Simulation summary

Calculations on Nb3CN2 in C2/m (uniaxial [001] strain of +1.2%) with r2SCAN yield a maximum first-shell C–neighbour separation r_max of 2.203 Å and a ⟨ε_⊥⟩ of -0.355 %.
With PBE, we obtain for BC2N in P2221 (at 6 GPa) a maximum first-shell C–neighbour separation r_max of 1.570 Å and a volume change of -1.541 %.